DFT results

Formula & Space group & System & Theory & Remark & Result \\
\hline
CuAuLi8 & I4_1/a & (001) in-plane biaxial strain of -0.5% & r2SCAN+SOC & - & DOS near EF (about ±0.4 eV) 0.337 states/eV per atom \\
HfScIr2 & Fm-3m & - & r2SCAN+rVV10 & - & DOS near EF (about ±0.4 eV) 0.674 states/eV per atom \\
Pt10FeNi & P2/m & - & PBEsol+SOC & not the ground state & DOS near EF (about ±0.4 eV) 1.144 states/eV per atom; highest spin moment of any atom 3.197 Bohr magnetons; magnitude of the largest atomic orbital magnetic moment 0.071 Bohr magnetons \\
Ba3Sr3Pb2SbGe3 & C2 & (010) in-plane biaxial strain of +2% & WC & - & DOS near EF (about ±0.4 eV) 0.524 states/eV per atom \\